Q: What does r2SCAN give for interstitial Au ($\mathrm{Au_{i}}$) diffusion in ZrC (zirconium carbide) [Fm$\bar{3}$m]?
A: The Bader charge of Au (in the lowest state) is -1.03 e, the magnetic moment of Au (in the lowest state) is 0 μB, the relaxation volume (in the lowest state) is 28.7 Å³, the shortest Au-Zr distance (in the lowest state) is 2.60 Å and the shortest Au-C distance (in the lowest state) is 2.67 Å.

Task: estimate the r2SCAN result for Au migration by the vacancy mechanism in RuSi [Pm-3m] (on Si's site, paired with a vacancy of Si).
Answer: Bader charge of Au (at the transition state) -0.29 e, magnetic moment of Au (at the transition state) 0 μB, relaxation volume (at the transition state) 8.5 Å³ and shortest Au-Ru distance (at the transition state) 2.43 Å